Computed values

CsRbK2Nb4O12 (space group I4/mmm, #139) | DFT-PBEsol | atomic volume 13.0 Å³/atom
In3P2Sb(1 0 0) surface (space group I-4m2, #119), 6.5 Å thin film | PET-OMat-S (machine-learned potential) | surface energy σ 0.48 J/m^2
MgZnO2 (space group P4/mmm, #123) | GW (G0W0@PBE) | calculated band-gap energy 3.22 eV; vs observed: Mg0.5Zn0.5O (alloy): band gap 4.5 eV (film, metastable solid solution)
PtPdSi (space group I-4m2, #119) | DFT (r2SCAN) | a 4.046 Å | lattice constant c 5.636 Å | theoretical density 11.86 g cm⁻³ | mean nearest-neighbour distance 2.465 Å | shortest nearest-neighbor distance 2.465 Å
NaCl(1 1 0) surface, 7.9 Å thin film | DFT (LDA) (remark: doubtful: it includes the strain energy of another functional's geometry) | surface energy σ 0.43 J/m^2; vs observed: NaCl (Fm-3m): surface energy 0.3 J/m² (in air, splitting)
CoTa3S6 (space group P6322) | RPBE | calculated band-gap energy 0.00 eV; vs observed: band gap 0 eV (metallic, no gap)
HfZrNbN3 (space group Imm2, #44) | MACE-MPA-0 (machine-learned potential) | formation energy per atom -1.52 eV per atom
HfWN2 (space group P3, #143), neutral antisite W on the Hf sublattice (6-fold site), pure-element reservoirs, 36-atom supercell | SevenNet-l3i5 (machine-learned potential) | formation energy 2.85 eV
eitelite Na2MgC2O6, Pb incorporated on the Na sublattice, 1/8 substitution | DFT-PBEsol | total magnetic moment per cell 0.998 Bohr magnetons | maximum local spin moment 0.215 Bohr magnetons
beta-InSe (space group P63/mmc), sheet, 2 layers | DFT (LDA) | valence band maximum below the vacuum level 5.81 eV
ThCu2Si2(1 0 0) surface (space group P4/nmm, #129), 4.1 Å thin film | DFT-PBEsol | calculated band-gap energy 0.00 eV
IrCo2 (space group C2/c, #15) | DFT-PBE | DOS within ~0.2 eV of EF 1.296 states/eV per atom | spin polarization near EF -1.03 % | maximum local spin moment 1.603 Bohr magnetons